Ti2N2S (Cmc21), -1% uniaxial strain along [001] by evGW0@PBEsol (remark: doubtful: the step to a band edge, which was taken from another method's bands, may not hold here) => calculated energy gap 3.05 eV
HfZrTaSe6 (P3m1) by HSE06+D3(BJ) => calculated energy gap 0.00 eV